Calculated properties

Li2CdSnSe4 (I-42m) | r2SCAN+rVV10 | shear elastic modulus 14 GPa | elastic modulus 38 GPa
ordered ZnBeSe1.5S0.5 (Pmn2_1) | r²SCAN | shear elastic modulus 42 GPa | elastic modulus 106 GPa
Ag2HgSI2 (Cmc2_1) | r2SCAN+rVV10 | shear elastic modulus 6 GPa | elastic modulus 16 GPa
CaY10HfON11 (P4/mmm) | r2SCAN+rVV10 | shear elastic modulus 129 GPa | elastic modulus 309 GPa
MgBe3Te2Se2 (Pmn21) | r2SCAN+rVV10 | shear elastic modulus 32 GPa | elastic modulus 83 GPa
Sc2Te3 (P2_1/m) | PBEsol | shear elastic modulus 21 GPa | elastic modulus 51 GPa
ScZr2N3 (Immm) | r²SCAN | shear elastic modulus 173 GPa | elastic modulus 421 GPa
CoAlO3 (P2_1/c) | r²SCAN | shear elastic modulus 166 GPa | elastic modulus 413 GPa
Ru2ZrAl (Fm-3m) | r²SCAN | shear elastic modulus 84 GPa | elastic modulus 222 GPa
MgGaGeN3 (P3m1) | r²SCAN | shear elastic modulus 95 GPa | elastic modulus 239 GPa
Rb3AuIn8 (I-4m2) | r2SCAN+rVV10 | shear elastic modulus 14 GPa | elastic modulus 37 GPa
Rh4Pd4Zn6Te (P4mm) | r²SCAN | shear elastic modulus 46 GPa | elastic modulus 126 GPa
scheelite-type SrMoO4 | r2SCAN+rVV10 | shear elastic modulus 37 GPa | elastic modulus 96 GPa [observed: shear modulus 33.4 GPa (Hill average from single-crystal elastic constants, ultrasonic pulse), Young's modulus 87 GPa]
CuIn3Se5 (P1) | r2SCAN+rVV10 | shear elastic modulus 19 GPa | elastic modulus 48 GPa
TiMoGa6 (P4/mmm) | r²SCAN | shear elastic modulus 84 GPa | elastic modulus 207 GPa
calcite-type FeBO3 (R-3c) | r²SCAN | shear elastic modulus 102 GPa | elastic modulus 260 GPa [observed: shear modulus 115.1 GPa (trigonal, 298 K, Hill average of single-crystal stiffnesses, Brillouin scattering)]
CsSc2ZrSbTe3 (R3m) | r²SCAN | shear elastic modulus 25 GPa | elastic modulus 64 GPa
ordered Ga0.5Al0.5O (R-3m) | r²SCAN | shear elastic modulus 134 GPa | elastic modulus 320 GPa
Hf7AsO16 (P1) | r²SCAN | shear elastic modulus 99 GPa | elastic modulus 253 GPa
GeIr2O6 (Pmma) | r²SCAN | shear elastic modulus 113 GPa | elastic modulus 298 GPa
Ba2ScMoO6 (I4/mmm) | r2SCAN+U | shear elastic modulus 88 GPa | elastic modulus 222 GPa
Mg19Sb13 (P2/m) | r2SCAN+rVV10 | shear elastic modulus 9 GPa | elastic modulus 23 GPa
Ca3Al7Si5 (P31m) | r²SCAN | shear elastic modulus 33 GPa | elastic modulus 84 GPa
Nb3Cu2Tl2 (P4/mmm) | r²SCAN | shear elastic modulus 26 GPa | elastic modulus 71 GPa